Simulation summary

orthorhombic intermetallic La$_3$Ir$_2$Zn [Pnma, no. 62]
functional: DFT (r2SCAN)
atomic volume: 25.4 Å3/atom

triclinic C$_{14}$H$_{15}$NO [P-1, no. 2]
functional: r²SCAN+rVV10
atomic volume: 8.6 Å3/atom

rhombohedral strontium gallium fluoride SrGaF$_6$ [R-3m, no. 166]
functional: DFT (r2SCAN)
atomic volume: 12.6 Å3/atom

orthorhombic intermetallic NbV$_{14}$W [Cmmm, no. 65]
functional: DFT (r2SCAN)
atomic volume: 13.9 Å3/atom

tetragonal barium tungsten sulfide Ba$_2$WS$_5$ [I4mm, no. 107]
functional: r²SCAN+rVV10
atomic volume: 27.0 Å3/atom

trigonal nickel gallium germanide Ni$_{13}$Ga$_3$Ge$_6$ [P3$_1$21, no. 152]
functional: DFT (r2SCAN)
atomic volume: 12.0 Å3/atom

trigonal nickel gallium germanide Ni$_2$Ga$_2$Ge [P-3m1, no. 164]
functional: DFT (r2SCAN)
atomic volume: 13.7 Å3/atom

BaPd5P2 [Immm]
functional: DFT (r2SCAN)
atomic volume: 17.9 Å3/atom

trigonal intermetallic ScHfNi$_2$Sn$_2$ [P3m1, no. 156]
functional: DFT (r2SCAN)
atomic volume: 18.2 Å3/atom

trigonal intermetallic La$_3$Cu$_2$Ag [P-3m1, no. 164]
functional: DFT (r2SCAN)
atomic volume: 25.5 Å3/atom

monoclinic cesium rubidium copper bromide CsRbCuBr$_4$ [P2$_1$/m, no. 11]
functional: r²SCAN+rVV10
atomic volume: 34.4 Å3/atom

trigonal palladium silicide Pd$_{31}$Si$_{12}$ [P321, no. 150]
functional: DFT (r2SCAN)
atomic volume: 14.2 Å3/atom

tetragonal intermetallic ZrTiCuIn [P4mm, no. 99]
functional: DFT (r2SCAN)
atomic volume: 18.2 Å3/atom

monoclinic intermetallic SrIrSn$_2$ [P2$_1$/m, no. 11]
functional: DFT (r2SCAN)
atomic volume: 25.9 Å3/atom

tetragonal rubidium copper bromide Rb$_2$CuBr$_4$ [P4/mmm, no. 123]
functional: r²SCAN+rVV10
atomic volume: 36.0 Å3/atom

monoclinic In$_2$HgIBr [C2/m, no. 12]
functional: r²SCAN+rVV10
atomic volume: 34.7 Å3/atom